Simulation summary

Formula & Space group & Case & Functional & Remark & Result \\
\hline
hydrogen-terminated germanium (110) with one Ge-H bond per top-layer atom & - & etch step (*Ge)(*GeH)2GeCl + H2O(g) → (*Ge)(*GeH)GeCl(OH) + *GeH2 (H2O breaking the Ge-Ge chain bond), 1.36 nm² slab model & rev-vdW-DF2//r2SCAN+rVV10 & r2SCAN+rVV10 missed its lab check on barriers & activation energy from the adsorbed state 2.40 eV; ETS (relative to separated reactants) 2.17 eV; reverse activation barrier 0.92 eV \\
amorphous oxide with a metal composition of In:Ga:Zn = 1:2:1 & - & O atom (bonded to 3 Ga and 1 Zn; 3.06 Å from the defect) at an O vacancy (charge +2; the missing O was bonded to 2 Ga and 1 Zn; nearest metals Ga at 2.5 Å, Zn at 2.7 Å, Ga at 2.7 Å, Ga at 2.9 Å and Ga at 3.1 Å) & r²SCAN & not checked against measurements; a learned potential made the glass; without the cell's charged background, about 0.2 eV higher per unit of positive charge; with the core hole its sign may differ & O 1s XPS binding energy shift (initial-state approximation) referenced to the mean of all O sites in the defect-free film 0.81 eV; initial-state ΔBE(O 1s) vs. the same atom without the defect 0.22 eV \\
B diffusion along the coincidence interface of Rh(111) with Al-terminated α-Al2O3(0001) & - & surface cell ratio 3:1, misorientation 30°, ε1 = -2.2% and ε2 = -2.2% in Al2O3 & GGA-PBEsol & the same calculation in r2SCAN missed its lab check; an idealized interface; the cell's two interfaces act on each other across the thin layer & energy penalty for substitutional occupancy by B relative to its most stable state there 1.10 eV; energy of interstitial B above the most favourable B configuration there 0.00 eV \\
amorphous gallium zinc oxide with an atomic Ga:Zn ratio of 1:2 & - & Zn atom (bonded to 4 O; 3.64 Å from the defect) at interstitial H (charge -1; as a hydroxyl; nearest metals Zn at 2.4 Å, Zn at 2.6 Å, Zn at 2.6 Å, Zn at 2.6 Å and Zn at 2.7 Å) & r²SCAN & not checked against measurements; a learned potential made the glass; metals trap two of the electrons, and in HSE06 such forms are almost never as stable as charge +1; includes a lasting rearrangement of the glass; without the cell's charged background, about 0.2 eV higher per unit of positive charge; with the core hole its sign may differ & Zn 1s XPS binding energy shift (initial-state approximation) referenced to the mean of all Zn sites in the defect-free film 0.14 eV; initial-state ΔBE(Zn 1s) vs. the same atom without the defect 0.24 eV \\
rhombohedral YOF & R-3m, No. 166 & Au_Y & r2SCAN with HSE06 band edges & spin-orbit coupling matters here, and is left out; less sure for a partly filled d or f shell; an unsure finite-size correction; the host's gap may be too narrow & (4-/2-) charge transition level above the VBM 5.15 eV; (4-/2-) charge transition level below the CBM 1.49 eV \\
reaction cyclo[CH(SiH2)CHCHCHCH]* → (Cp)* + SiH2* on Co/Si-terminated CoSi2(110) & - & - & RPBE//rev-vdW-DF2 & - & activation energy from the adsorbed reactant 0.73 eV \\
amorphous In-Ga-Zn oxide (In:Ga:Zn = 3:2:1) & - & O atom (bonded to 3 In and 1 Ga; 3.17 Å from the defect) at an O vacancy (charge +2; the missing O was bonded to 1 In and 2 Ga; nearest metals In at 2.2 Å, Ga at 2.4 Å, Ga at 3.2 Å, In at 3.7 Å and Ga at 3.8 Å) & r²SCAN & such values missed their lab check; a learned potential made the glass & ¹⁷O NMR quadrupolar coupling parameter C_Q 1.47 MHz; asymmetry ηQ of the quadrupole coupling tensor 0.75 \\
freestanding Hf0.5Zr0.5O2 membrane with (010) faces and 6 cation layers, derived from the antipolar orthorhombic Pbca polymorph & - & indices based on a 10.0 × 5.2 × 5.1 Å unit cell, layered Hf/Zr ordering, 2 adsorbed HF per face, 51 Å² surface cell & r2SCAN+rVV10 & not checked against measurements; sensitive to the arrangement of H; the k-mesh can miss a band edge & electron affinity Eea of the termination with the higher vacuum energy, using the bulk conduction band edge 3.35 eV; depth of the bulk conduction band minimum below vacuum on the lower-vacuum-level side 3.28 eV \\